Al₆Re (space group Cmcm, No. 63), Re randomly substituted for Al, 6.1 defects per 100 lattice sites, i.e. 7% of the Al sublattice by PBEsol (remark: the perfect host distorts too; many defects may have changed form on relaxing) -> typical Re–Re nearest-neighbor distance 2.69 angstrom, typical nearest-neighbor distance from Re to Al 2.52 angstrom, typical Al–Al nearest-neighbor distance 2.68 angstrom